Computed values

Within ωB97X-D3(BJ), gaseous Ga(C5Me5)Me2 (name: dimethyl(pentamethylcyclopentadienyl)gallium) is found to have a Hirshfeld partial charge on gallium of 0.47 e, a Hirshfeld charge on the pentamethylcyclopentadienyl ligand of -0.13 e, a least positive Hirshfeld charge on one methyl ligand of -0.17 e and a q_max (Hirshfeld, single CH3 ligand) of -0.16 e. Within ωB97X-D3(BJ), gaseous GaCpMe⁺ (singlet, cation of: (cyclopentadienyl)(methyl)gallium) is found to have a Hirshfeld partial charge on gallium of 0.61 e, a net Hirshfeld charge on the C₅H₅ ligand of 0.34 e and a Hirshfeld charge of the methyl ligand of 0.05 e. Within ωB97X-D3(BJ), gaseous GaBr3(OMe2)⁻ (doublet, in loosely held pieces, anion of: tribromo(dimethyl ether)gallium) is found to have a Hirshfeld partial charge on gallium of 0.12 e, a Hirshfeld partial charge on each bromine atom of -0.34 e, a Hirshfeld spin population on the Ga atom of 0.64 and a Hirshfeld spin population ρ_spin of each Br of 0.12. gaseous GaO⁻ (singlet, anion of: gallium monoxide) was studied in ωB97X-D3(BJ), where its Hirshfeld partial charge on gallium equals -0.28 e and its Hirshfeld partial charge on oxygen equals -0.72 e. gaseous Ga(NHMe) (name: (methylamido)gallium) was studied in ωB97X-D3(BJ), where its Hirshfeld partial charge on gallium equals 0.22 e and its Hirshfeld charge on the methylamido ligand equals -0.22 e. Within ωB97X-D3(BJ), gaseous Ga(PH3)⁺ (singlet, cation of: (phosphine)gallium) is found to have a Hirshfeld partial charge on gallium of 0.66 e and a Hirshfeld fragment charge q(phosphine) of 0.34 e. gaseous GaMe(NMe2) (name: (dimethylamido)(methyl)gallium) was studied in ωB97X-D3(BJ), where its Hirshfeld partial charge on gallium equals 0.32 e, its Hirshfeld charge of the methyl ligand equals -0.14 e, its Hirshfeld charge on the NMe2 ligand equals -0.18 e, its Hirshfeld spin population on the Ga atom equals 0.75, its Hirshfeld-partitioned spin population of the methyl fragment equals 0.16 and its sum of Hirshfeld atomic spin populations over the dimethylamido ligand equals 0.09. Within ωB97X-D3(BJ), gaseous Ga(allyl)Me2⁺ (doublet, cation of: (allyl)dimethylgallium) is found to have a Hirshfeld partial charge on gallium of 0.62 e, a net Hirshfeld charge on the allyl ligand of 0.42 e, a net Hirshfeld charge of each methyl (CH3) ligand of -0.02 e, a Hirshfeld spin population on the Ga atom of 0.09, a Hirshfeld spin population on the allyl ligand of 0.90 and a sum of Hirshfeld atomic spin populations within each CH3 ligand of 0. gaseous GaCl(NH2)2⁻ (doublet, anion of: diamidochlorogallium) was studied in ωB97X-D3(BJ), where its Hirshfeld partial charge on gallium equals 0.12 e, its Hirshfeld partial charge on chlorine equals -0.45 e, its partial charge carried by each NH₂ moiety in the Hirshfeld scheme equals -0.33 e, its Hirshfeld spin population on the Ga atom equals 0.71, its Hirshfeld spin population on the Cl atom equals 0.08 and its Hirshfeld spin population on each NH2 ligand equals 0.12. gaseous Ga(NH3)⁻ (triplet, in loosely held pieces, anion of: amminegallium) was studied in ωB97X-D3(BJ), where its Hirshfeld partial charge on gallium equals -0.94 e and its Hirshfeld spin population on the Ga atom equals 1.91. Within ωB97X-D3(BJ), gaseous GaMe(NCO) (name: (isocyanato)(methyl)gallium) is found to have a Hirshfeld partial charge on gallium of 0.44 e, a Hirshfeld charge of the methyl ligand of -0.10 e, a Hirshfeld charge on the isocyanato ligand of -0.34 e, a Hirshfeld spin population on the Ga atom of 0.70, a Hirshfeld-partitioned spin population of the methyl fragment of 0.20 and a Hirshfeld spin population on the isocyanato ligand of 0.10. gaseous GaMe2(NSi2H6) (name: (disilylamido)dimethylgallium) was studied in ωB97X-D3(BJ), where its Hirshfeld partial charge on gallium equals 0.56 e, its net Hirshfeld charge of each methyl (CH3) ligand equals -0.13 e and its Hirshfeld charge on the disilylamido ligand equals -0.30 e. Within ωB97X-D3(BJ), gaseous GaMe3(NCMe)⁺ (doublet, cation of: (acetonitrile)trimethylgallium) is found to have a Hirshfeld partial charge on gallium of 0.55 e, a least positive Hirshfeld charge on one methyl ligand of -0.06 e, a q_max (Hirshfeld, single CH3 ligand) of 0.22 e, a Hirshfeld charge on the acetonitrile ligand of 0.35 e, a Hirshfeld spin population on the Ga atom of 0.13 and a minimum Hirshfeld spin population on a single methyl ligand of 0.05. Within ωB97X-D3(BJ), gaseous GaH(OMe)2 (name: hydridodimethoxogallium) is found to have a Hirshfeld partial charge on gallium of 0.60 e, a charge from Hirshfeld population analysis on the lone H bound to the central Ga of -0.09 e, a minimum Hirshfeld fragment charge q(OMe) of one methoxo ligand of -0.26 e and a highest charge on one methoxido ligand from Hirshfeld population analysis of -0.25 e. gaseous GaMe(NMe3)⁺ (doublet, cation of: methyl(trimethylamine)gallium) was studied in ωB97X-D3(BJ), where its Hirshfeld partial charge on gallium equals 0.52 e, its Hirshfeld charge of the methyl ligand equals -0.01 e, its Hirshfeld charge on the trimethylamine ligand equals 0.48 e, its Hirshfeld spin population on the Ga atom equals 0.68, its Hirshfeld-partitioned spin population of the methyl fragment equals 0.21 and its Hirshfeld spin population on the trimethylamine ligand equals 0.11. Within ωB97X-D3(BJ), gaseous GaCl2(NEtMe) (name: dichloro(ethylmethylamido)gallium) is found to have a Hirshfeld partial charge on gallium of 0.52 e, a Hirshfeld partial charge on each chlorine atom of -0.21 e and a Hirshfeld charge of the ethylmethylamido group of -0.11 e. Within ωB97X-D3(BJ), gaseous Ga(OMe)2⁻ (singlet, anion of: dimethoxogallium) is found to have a Hirshfeld partial charge on gallium of -0.04 e, a minimum Hirshfeld fragment charge q(OMe) of one methoxo ligand of -0.49 e and a highest charge on one methoxido ligand from Hirshfeld population analysis of -0.48 e. Within ωB97X-D3(BJ), gaseous GaMe(tBu)⁻ (singlet, anion of: (tert-butyl)(methyl)gallium) is found to have a Hirshfeld partial charge on gallium of -0.16 e, a Hirshfeld charge of the methyl ligand of -0.38 e and a net Hirshfeld charge on the tert-butyl fragment of -0.46 e. gaseous GaCl2(NH3)⁺ (singlet, cation of: amminedichlorogallium) was studied in ωB97X-D3(BJ), where its Hirshfeld partial charge on gallium equals 0.67 e, its Hirshfeld partial charge on each chlorine atom equals -0.07 e and its Hirshfeld charge on the NH3 ligand equals 0.47 e. Within ωB97X-D3(BJ), gaseous GaClBr2 (name: dibromochlorogallium) is found to have a Hirshfeld partial charge on gallium of 0.46 e, a Hirshfeld partial charge on chlorine of -0.18 e and a Hirshfeld partial charge on each bromine atom of -0.14 e. Within ωB97X-D3(BJ), gaseous Ga(SiH3)2⁻ (singlet, anion of: bis(silyl)gallium) is found to have a Hirshfeld partial charge on gallium of -0.22 e and a Hirshfeld charge on each silyl ligand of -0.39 e. gaseous Ga(OAc)⁻ (doublet, anion of: (acetato)gallium) was studied in ωB97X-D3(BJ) (remark: more diffuse functions might bind the anion more; the ion is at best metastable), where its Hirshfeld partial charge on gallium equals -0.40 e, its Hirshfeld charge on the acetato ligand equals -0.60 e, its Hirshfeld spin population on the Ga atom equals 0.91 and its Hirshfeld spin population on the acetato ligand equals 0.09. Within ωB97X-D3(BJ), gaseous GaMe2(NEtMe)⁻ (doublet, anion of: (ethylmethylamido)dimethylgallium) (remark: the ion is at best metastable) is found to have a Hirshfeld partial charge on gallium of 0.08 e, a net Hirshfeld charge of each methyl (CH3) ligand of -0.32 e, a Hirshfeld charge of the ethylmethylamido group of -0.43 e, a Hirshfeld spin population on the Ga atom of 0.69, a sum of Hirshfeld atomic spin populations within each CH3 ligand of 0.1 and a Hirshfeld spin population on the NEtMe ligand of 0.11. gaseous Ga(EtCp)Me (name: (ethylcyclopentadienyl)(methyl)gallium) was studied in ωB97X-D3(BJ), where its Hirshfeld partial charge on gallium equals 0.28 e, its q_Hirshfeld(EtCp) equals -0.15 e, its Hirshfeld charge of the methyl ligand equals -0.13 e, its Hirshfeld spin population on the Ga atom equals 0.60, its Hirshfeld spin population on the ethylcyclopentadienyl ligand equals 0.15 and its Hirshfeld-partitioned spin population of the methyl fragment equals 0.25.